calcite calcium carbonate (at 8 GPa) was studied in DFT-HSE06, where its theoretical lowest direct band-gap energy E_dir equals 7.392 eV. Within PET-OMAD-S (machine-learned potential), CdZn3Se2STe (space group Cm) is found to have a softest optical mode frequency at q = 0 (negative if unstable) of 50.46 1/cm. Within DFT-PBEsol, Mg4RhNi (space group I422) is found to have an enthalpy of formation of -0.25 eV/atom. Within MS-B86bl, Sc3As2S (space group Immm) (at 10 GPa) is found to have a mean atomic volume of 18.1 Å³/atom. Within PET-OMAD-S (machine-learned potential), ordered Sn0.7Si0.3 (space group R3m) is found to have a mean atomic volume of 29.9 Å³/atom. Ca2SiGeO6 (space group Fm-3m) was studied in DFT (LDA) (remark: doubtful: it includes the strain energy of another functional's geometry), where its enthalpy of formation equals -2.98 eV/atom. Rb2CdO2 (space group Ibam) was studied in DFT (LDA), where its conduction-band effective mass equals 0.31 m0. Within DFT-PBEsol, Ga2Al2PSb3 (space group R3m) is found to have an elastic stiffness coefficient c33 of 115.8 GPa, an elastic stiffness coefficient c44 of 28.24 GPa, a Poisson's ratio (Hill) of 0.271, an empirically estimated Vickers hardness of 4.645 GPa, a longitudinal sound velocity v_l (polycrystalline) of 4.624 km s⁻¹ and a polycrystalline transverse sound velocity of 2.591 km s⁻¹. TiAlGe (space group P-62m) was studied in r2SCAN+SOC, where its magnetic moment per atom equals 0.18 μ_B/atom. Mo2CrS2Se4 (space group P3m1) ((0001) biaxial strain, ε_∥ = -3%, ε_⊥ = 0) was studied in r2SCAN+rVV10 (remark: not the ground state; doubtful), where its strain energy E_s equals 26.93 meV/atom and its direction-averaged in-plane stress σ_ip (positive for tension) equals -7.822 GPa. WSnMo2S8 (space group P-6m2) was studied in r2SCAN+D3(BJ) (remark: without LO-TO splitting), where its maximum zone-center phonon frequency (no LO-TO splitting) equals 456 1/cm. LaYMo2N6 (space group Pm) was studied in DFT (LDA), where its mean atomic volume equals 15.6 Å³/atom. Within MS0, WCo2 (space group Fd-3m) (fixed TaCo2 cell) is found to have a near-Fermi-level density of states (DOS, window half-width ≈ 0.2 eV) of 1.002 states/eV per atom, a spin polarization P close to the Fermi level of 17.69 % and a highest spin magnetic moment among all atomic sites of 1.611 μ_B. Within PBEsol+SOC, FeCuZn6 (space group P4/mmm) (remark: not the ground state) is found to have a near-Fermi-level density of states (DOS, window half-width ≈ 0.2 eV) of 0.499 states/eV per atom, a highest spin magnetic moment among all atomic sites of 2.009 μ_B and a maximum absolute local orbital moment of 0.067 μ_B. strontium trisulfide (space group Pc) was studied in DFT-PBEsol, where its bulk modulus equals 36 GPa. Within DFT (LDA), CSi3 (space group P-6m2) is found to have a mean atomic volume of 14.2 Å³/atom.